Simulation summary

* α-cristobalite SiO2(101) with 4.9 single silanols per nm², band of the O-H stretch of hydrogen-bonded OH bonded to Si (one mode per cell) at the reacting site after the step O-H* + Ir(EtCp)(cod) → O-Ir(cod)* + EtCpH (cod = 1,5-cyclooctadiene), 1.6 nm² cell: r2SCAN+rVV10 (remark: such values missed their lab check in r2SCAN+rVV10; the product may have lower forms) harmonic wavenumber 3522 cm-1, harmonic wavenumber with D in place of H 2567 cm-1